Task: estimate the r2SCAN+D3(BJ)-ATM result for LiHf4InC2 (space group #187).
Answer: mean density of states in a window of roughly ±0.2 eV centred on EF 0.492 states/eV per atom

Task: estimate the MACE-MPA-0 (machine-learned potential) result for TaNiCu4 (space group #216).
Answer: formation enthalpy 0.03 eV per atom

Q: What does PBEsol give for CaHfGeO5 (space group #15) (remark: without LO-TO splitting)?
A: The top zone-centre optical mode is 849 cm-1.

Q: What does vdW-DF3-opt2 give for Ti2GeC (space group #166)?
A: The atomic volume is 13.3 A^3/atom.